At the DFT-PBEsol level, a free-standing 2D crystal of ZrTiTe3Se shows a calculated band gap of 0.0 eV.
At the DFT-PBEsol level, Ni8Ag2Cu2Sn3Sb (I4/mmm) shows a density of electronic states g(E) within roughly 0.4 eV on either side of the Fermi level of 0.542 states/eV per atom and an E_mix (ref. Ni4AgCuSn2 and Ni4AgCuSb2, both P4/mmm) of -9.104 meV/atom.
As measured, the (001) surface of KCl (Fm-3m) has a surface energy of 0.11 J/m² (single crystal, (001) face, 298 K, in air, cleavage). According to WC, the (001) surface of potassium chloride (KCl) (slab thickness = 12.5 Å) (remark: doubtful: it includes the strain energy of another functional's geometry) has a surface energy per unit area of 0.1 J/m^2.
Measurements on CdSe (P63mc) find a band gap of 1.8 eV (295 K). At the DFT-PBEsol level, wurtzite CdSe (P63mc) shows a calculated band gap of 0.5 eV.
According to DFT-PBEsol, ScSbGa2YN5 (Imm2, #44) (remark: doubtful: the cell and its end members may not have kept one structure) has an E_mix (ref. Sc2Ga2YN5 and Sb2Ga2YN5, both I-4m2) of 8.605 meV/atom.
According to DFT-PBE, H on the O site (H_{O}) in CsOs2O6 (I4_1/amd, #141) (1/24 substitution) (remark: doubtful: it includes the strain energy of another functional's geometry) has an energy of substitution of 2.3 eV.
At the DFT-PBEsol level, a neutral Mn-on-Si antisite in CaMnSi (P4/nmm) (24-atom cell, from the pure elements) (remark: doubtful) shows a defect formation energy of 2.3 eV.
According to PET-OMAD-S (machine-learned potential), Ga2AlInAs3Sb (Pmm2, #25) has a formation energy of -0.2 eV/atom.
According to DFT-r2SCAN, RbKBa6 (P-6m2, #187) has a calculated band gap of 0.0 eV.
According to DFT-PBEsol, the (010) surface of ZrTiC2 (Pmmn, #59) (slab thickness = 9.6 Å) has a surface energy per unit area of 2.5 J/m^2.
At the HSEsol level, Cs2PtCl3F3 (Fmm2, #42) shows a calculated band gap of 3.5 eV.
According to DFT (LDA), MgZn3Cl8 (P1, #1) has a formation energy of -1.5 eV/atom.
According to WC, Co4GeSi3 (R3, #146) has a calculated occupied-unoccupied gap of 0.000 eV.
According to r²SCAN+rVV10, neutral interstitial Sn (Sn_{i}) in SnGe2Sb6S3Te9 (Cm, #8) (42-atom simulation cell, with respect to the elemental phases) (remark: doubtful) has a defect formation energy of 1.7 eV.
At the DFT-PBE level, a (001) film of CoPtNi (about 13 Å thick ({0001} on the underlying hexagonal axes), with Au for the outermost Pt) shows a work function Φ of 5.0 eV.
According to r²SCAN+rVV10, beta-ditantalum nitride has a density of electronic states g(E) within roughly 0.4 eV on either side of the Fermi level of 0.345 states/eV per atom.
As measured, MgO (Fm-3m) has an electron affinity of 1 eV. According to PW91, the (001) surface of magnesium oxide (MgO) (slab thickness = 6.3 Å) has an electron affinity of 1.8 eV.
According to rev-vdW-DF2, a free-standing 2D crystal of aluminum chloride (AlCl3) (C2/m, #12) (2-layer) has an effective mass of electrons of 1.18 m_e.
According to DFT-HSE06, B4AlNSb4 (Cm) has a calculated occupied-unoccupied gap of 0.188 eV.
At the DFT-PBEsol level, N substituting for O (next to 1 Ge and 2 Si) in GeSiO4 (Cmmm) (under +2% of biaxial strain in the (001) plane ({001} on the underlying tetragonal axes), 12.5% N) shows a lattice constant a of 6.183 Å, a unit-cell edge length b of 6.252 Å, a c-axis length of 2.798 Å, an average bond length at the dopant site (3 nearest neighbors) of 1.883 Å and a lattice volume change on a per-atom basis of 1.037 %.
According to MEAM (force field), the (010) surface of MnFe3 (Cmmm, #65) (slab thickness = 6.0 Å) has a surface energy per unit area of 2.1 J/m^2.
At the DFT-PBE level, the (110) surface of YVRu2 (P4/mmm, #123) (slab thickness = 8.7 Å) shows a density of electronic states g(E) within roughly 0.2 eV on either side of the Fermi level of 0.924 states/eV per atom.
At the DFT-PBE level, Zr on the Lu site (Zr_{Lu}) (site 1 of 3) in YLuO3 (P3m1, #156) (doped with 11.1% zirconium) shows a M_tot per cell of 1 Bohr magnetons and a highest spin magnetic moment among all atomic sites of 0.466 Bohr magnetons.
At the DFT-PBE level, the (11-20) surface of Cr2NCl (P3m1, #156) (slab thickness = 9.4 Å) (remark: doubtful: it includes the strain energy of another functional's geometry) shows a surface energy per unit area of 0.6 J/m^2.
At the HSE06@PBE level, a neutral In-on-Ga antisite in In2GaAlN4 (P3m1) (32-atom cell) shows a calculated width of the largest electronic gap close to E_F of 1.435 eV and a calculated occupied-unoccupied gap of 1.435 eV.
According to RPBE, the (100) surface of rutile germanium dioxide (slab thickness = 4.4 Å) has an ionization potential (IP) of 8.4 eV.
According to DFT-PBEsol, Sr3CaAl6O13 (R3m) has an E_mix (ref. Ca4Al6O13 and Sr4Al6O13, both I-43m) of 2.799 meV/atom.
According to DFT-PBE, the (11-20) surface of Mg4TeSe3 (R3m, #160) (slab thickness = 4.3 Å) has a surface energy per unit area of 0.3 J/m^2.
According to SCAN, O on the N site (O_{N}) (next to 3 In and 3 Sc) in YScIn2N4 (R3m, #160) (doped with 25% oxygen) (remark: doubtful: the moment doesn't fit the electron count, so bands are partly filled on this k-mesh) has a M_tot per cell of 0.827 Bohr magnetons and a highest spin magnetic moment among all atomic sites of 0.240 Bohr magnetons.
According to DFT-PBE, Li2NbBiO6 (R-3, #148) has an elastic stiffness coefficient c13 of 84.00 GPa, an elastic stiffness coefficient c33 of 191.0 GPa, an elastic stiffness coefficient c44 of 86.12 GPa, a Poisson's ratio (Voigt–Reuss–Hill average) of 0.241, a v_L (polycrystal) of 6.070 km s⁻¹ and a polycrystalline shear wave velocity of 3.545 km s⁻¹.
According to DFT-PBE, In2Ga2Sb3P (R3m, #160) has a highest Gamma-point phonon wavenumber of the calculated cell of 303.9 1/cm.
At the DFT-PBEsol level, the (001) surface of silicon (Si) (4.1 Å film with H-terminated surfaces) shows an electron affinity of 3.5 eV.